crystal	case	theory	remark	reaction energy per molecule (from the uncoated surface and the gas, negative if favourable) [eV]	work function of the uncoated surface [eV]
bare Cu(100) substrate	ordered monolayer of the phosphonic acid C12H27O3P (R-PO(OH)2 → RPO3H* + ½ H2, R = dodecyl), grafting density 3.94 molecules/nm², 1 per simulation cell	r2SCAN+rVV10 on rev-vdW-DF2 geometries	not checked against measurements	-2.86	4.69